| Crystal | Space group | Case | Functional | Remark | Result |
|---|---|---|---|---|---|
| CoIrRu16 | C2/m | - | v2-sregTM | - | DOS near E_F (about ±0.4 eV) 1.089 states/eV per atom |
| UFeAs2 | P4/nmm | cobalt-on-iron substitution (Co_{Fe}), 25% Co | r2SCAN | doubtful | DOS near E_F (about ±0.4 eV) 0.603 states/eV per atom; spin polarisation in the vicinity of the Fermi level -51.50 %; M_tot per cell 1.044 μB; maximum atom-resolved spin moment 2.390 μB |
| Ag6Cu | R-3m | neutral silver monovacancy (V_{Ag}) (site 3 of 3), 28-atom cell | r2SCAN | - | DOS near E_F (about ±0.4 eV) 0.258 states/eV per atom |
| YMgZn11 | P1 | far pair | PBEsol | - | DOS near E_F (about ±0.4 eV) 0.240 states/eV per atom; defect pairing energy (negative when pairing is favourable) -0.027 eV |
| Y6RhZn5 | C2/m | - | BEEF-vdW | - | DOS near E_F (about ±0.4 eV) 0.719 states/eV per atom |
| Zr2AuAg | I4/mmm | indium-on-gold substitution (In_{Au}), 1 in 8 | HSE06 | - | DOS near E_F (about ±0.4 eV) 0.840 states/eV per atom |
| Zr2TiSnTe8 | P2/m | arsenic-on-tellurium substitution (As_{Te}) (next to 1 Sn, 1 Ti and 1 Zr), 1 in 16 | rVV10 | - | DOS near E_F (about ±0.4 eV) 0.519 states/eV per atom |
| Hf5Ru6Sn | Immm | - | r²SCAN+SOC | - | DOS near E_F (about ±0.4 eV) 0.155 states/eV per atom |
| MgNb2Ir2 | P4/mbm | Hf substituting for Nb, 1 in 12 | rev-vdW-DF2 | - | DOS near E_F (about ±0.4 eV) 0.615 states/eV per atom |
| BaSi2 | P6/mmm | cesium-on-barium substitution (Cs_{Ba}), 1 in 12 | HSE06 | - | DOS near E_F (about ±0.4 eV) 0.435 states/eV per atom |
| Sn5Ge7 | P2 | - | HSEsol | - | DOS near E_F (about ±0.4 eV) 0.041 states/eV per atom |
| Nb2Ru7Al5 | P2/m | neutral ruthenium monovacancy (V_{Ru}) (site 1 of 4), 28-atom cell | SCAN | doubtful: the average over energy may be far from the value at the Fermi level itself, and can even change the other way | DOS near E_F (about ±0.4 eV) 0.407 states/eV per atom |
| Nb6Al7 | R-3m | Hg substituting for Al (6-fold site), 1 in 28 | r²SCAN+rVV10 | - | DOS near E_F (about ±0.4 eV) 0.547 states/eV per atom |
| A15 Cr3Ge | - | copper-on-germanium substitution (Cu_{Ge}), 1 in 8 | r2SCAN | - | DOS near E_F (about ±0.4 eV) 0.698 states/eV per atom |
| V3AsN | Cmcm | oxygen-on-nitrogen substitution (O_{N}), 1 in 6 | r2SCAN | - | DOS near E_F (about ±0.4 eV) 0.834 states/eV per atom |
| TiAg2Al9 | P4/mmm | neutral silver monovacancy (V_{Ag}), 48-atom cell | OFR2 | - | DOS near E_F (about ±0.4 eV) 0.409 states/eV per atom |